First-principles data

With DFT-HSE06, we obtain for Ga3Al3P5As (No. 156) a calculated band-gap energy of 1.87 eV.

As measured, InN (Fm-3m) has a bulk modulus of 163 GPa (rock-salt, high-pressure phase, zero-pressure value, energy-dispersive XRD). With GFN1-xTB (tight binding), we obtain for rocksalt InN a bulk modulus of 127 GPa.

With PBE+D3(BJ), we obtain for ordered Al0.5Ga0.5N (No. 187) a calculated band-gap energy of 1.63 eV.

Calculations on ordered Cd0.25Zn0.75O (No. 156) (+1.5% biaxial strain parallel to (0001)) with WC (remark: doubtful: it includes the strain energy of another functional's geometry) yield a total energy per atom referenced to zero strain of 3.522 meV/atom.

With DFT-HSE06, we obtain for MoSn2 (P6222) (-1.6% biaxial strain in the (0001) plane) a calculated band-gap energy of 0.74 eV.

Calculations on ordered In0.5Al0.5P (No. 115) with DFT-PBEsol yield an average volume per atom of 22.8 Å³/atom.

With DFT-PBE, we obtain for GaAlO3 (No. 146) an average volume per atom of 9.4 Å³/atom.

Calculations on Nb2Ru4CuAl3 (No. 38) (-1.6% biaxial strain parallel to (010)) with DFT-r2SCAN yield an average volume per atom of 14.1 Å³/atom.